Computed values

| formula | case | method | remark | 0 K thermochemical threshold energy [eV] |
|---|---|---|---|---|
| gas-phase dissociative ionization e⁻ + SnCl(OEt) → Sn(OEt) + Cl⁺ + 2 e⁻ | - | ωB97M-V//ωB97X-D3(BJ) | not checked against measurements | 17.18 |
| gas-phase dissociative ionization e⁻ + HfCpBr3 → HfCpBr2 + Br⁺ + 2 e⁻ | - | PBE0-D3(BJ)//ωB97X-D3(BJ) | not checked against measurements | 16.07 |
| gas-phase dissociative electron attachment e⁻ + GaMe2(OH2) → GaMe2⁻ + H2O | - | CCSD(T)//ωB97X-D3(BJ) | not checked against measurements | -0.76 |
| gas-phase dissociative electron attachment e⁻ + ZnMe(Me-amd) → ZnMe⁻ + Me-amd | Me-amd: N,N'-dimethylacetamidinato | PBE0-D3(BJ)//ωB97X-D3(BJ) | not checked against measurements | 2.77 |
| gas-phase dissociative ionization e⁻ + SnMeCl → SnCl⁺ + CH3 + 2 e⁻ | - | PBE0-D3(BJ)//ωB97X-D3(BJ) | not checked against measurements | 9.51 |
| the gas-phase dissociative electron attachment e⁻ + SiHMeCl2 → SiMeCl2 + H⁻ | - | ωB97M-V//ωB97X-D3(BJ) | not checked against measurements | 3.19 |
| gas-phase dissociative ionization e⁻ + HNEtMe → NEtMe⁺ (rearranged) + H + 2 e⁻ | parent molecule: ethylmethylamine | ωB97M-V//ωB97X-D3(BJ) | - | 9.10 |
| the gas-phase ion-pair formation e⁻ + BHEt → BH⁻ + C2H5⁺ + e⁻ | - | ωB97M-V//ωB97X-D3(BJ) | not checked against measurements | 11.26 |
| dissociative attachment process e + MoO2H → O⁻ + Mo(O)H in the gas phase | - | r2SCAN-D4//ωB97X-D3(BJ) | not checked against measurements | 5.19 |
| gas-phase dissociative ionization e⁻ + TaCl4(NMe2) → TaCl4⁺ + NMe2 + 2 e⁻ | - | ωB97M-V//ωB97X-D3(BJ) | not checked against measurements | 10.40 |
| gas-phase dissociative electron attachment e⁻ + BEtCl → BEt + Cl⁻ | - | PBE0-D3(BJ)//ωB97X-D3(BJ) | not checked against measurements | 0.90 |
| gas-phase reaction e + SnCl3(NH2) → SnCl2(NH2) + Cl⁺ + 2e | - | r2SCAN-D4//ωB97X-D3(BJ) | not checked against measurements | 16.50 |
| gas-phase reaction e + VF3 → VF2 + F⁺ + 2e | - | B2GP-PLYP-D3(BJ)//ωB97X-D3(BJ) | not checked against measurements | 22.44 |
| the gas-phase dissociative electron attachment e⁻ + SiCl2(NH2) → SiCl(NH2) + Cl⁻ | - | PBE0-D3(BJ)//ωB97X-D3(BJ) | not checked against measurements | -0.66 |
| the gas-phase dissociative ionization e⁻ + Sn(iPr) → Sn⁺ + iPr + 2 e⁻ | - | B2GP-PLYP-D3(BJ)//ωB97X-D3(BJ) | not checked against measurements | 8.94 |
| the gas-phase dissociative electron attachment e⁻ + RuCpEt(CO) → RuCpEt⁻ + CO | - | B2GP-PLYP-D3(BJ)//ωB97X-D3(BJ) | not checked against measurements | 2.01 |
| gas-phase ion-pair formation e⁻ + LaCl2(OMe) → LaCl(OMe)⁺ + Cl⁻ + e⁻ | - | r2SCAN-D4//ωB97X-D3(BJ) | not checked against measurements | 7.00 |
| gas-phase dissociative ionization e⁻ + tBuSH → (CH3)2CSH⁺ + CH3 + 2 e⁻ | parent molecule: tert-butanethiol | ωB97M-V//ωB97X-D3(BJ) | not checked against measurements | 9.89 |
| dissociative attachment process e + LaO(OH) → O⁻ + La(OH) in the gas phase | - | ωB97M-V//ωB97X-D3(BJ) | not checked against measurements | 5.65 |
| MoO2Cl2⁻ formation through loss of neutral AsH3 in DEA to gaseous MoO2Cl2(AsH3) | - | B2GP-PLYP-D3(BJ)//ωB97X-D3(BJ) | not checked against measurements | -2.15 |
| gas-phase DEA reaction TiCl3(OSiH3) + e⁻ → TiCl2(OSiH3)⁻ + Cl | - | r2SCAN-D4//ωB97X-D3(BJ) | not checked against measurements | 2.79 |
| gas-phase dissociative ionization e⁻ + GeF4(py) → GeF4⁺ + pyridine + 2 e⁻ | py: pyridine | B2GP-PLYP-D3(BJ)//ωB97X-D3(BJ) | not checked against measurements | 15.75 |
| gas-phase dissociative ionization e⁻ + Sb(NMe2)2 → Sb(NMe2)⁺ + NMe2 + 2 e⁻ | - | CCSD(T)//ωB97X-D3(BJ) | not checked against measurements | 8.89 |
| gas-phase dissociative electron attachment e⁻ + AlMe2(OSiMe3) → AlMe2⁻ + OSiMe3 | - | r2SCAN-D4//ωB97X-D3(BJ) | not checked against measurements | 4.88 |
| the gas-phase dissociative ionization e⁻ + SnMe2(OMe) → SnMe(OMe) + CH3⁺ + 2 e⁻ | - | CCSD(T)//ωB97X-D3(BJ) | not checked against measurements | 11.01 |
| electron-induced dipolar dissociation of gaseous SO2Cl2 into O⁻ and SOCl2⁺ | - | PBE0-D3(BJ)//ωB97X-D3(BJ) | not checked against measurements | 13.21 |
| gas-phase dissociative ionization e⁻ + TaF5(NMe3) → TaF5 + NMe3⁺ + 2 e⁻ | - | r2SCAN-D4//ωB97X-D3(BJ) | not checked against measurements | 8.84 |
| the gas-phase dissociative ionization e⁻ + WO2(NMe2)2 → WO(NMe2)2⁺ + O + 2 e⁻ | - | ωB97M-V//ωB97X-D3(BJ) | not checked against measurements | 13.47 |
| GaH3⁻ formation through loss of neutral H2O in DEA to gaseous GaH3(OH2) | - | PBE0-D3(BJ)//ωB97X-D3(BJ) | not checked against measurements | 0.10 |
| electron ionization of gaseous Co(CO)2(NO) with neutral loss of Co(CO)(NO) to leave CO⁺ and 2 free electrons | - | B2GP-PLYP-D3(BJ)//ωB97X-D3(BJ) | not checked against measurements | 15.45 |
| Ru(CO)3(NH3)⁻ formation through loss of neutral CO in DEA to gaseous Ru(CO)4(NH3) | - | r2SCAN-D4//ωB97X-D3(BJ) | not checked against measurements | 0.54 |
| gas-phase dissociative electron attachment e⁻ + InMe3(NCMe) → InMe3⁻ + MeCN | NCMe: acetonitrile | r2SCAN-D4//ωB97X-D3(BJ) | not checked against measurements | 0.13 |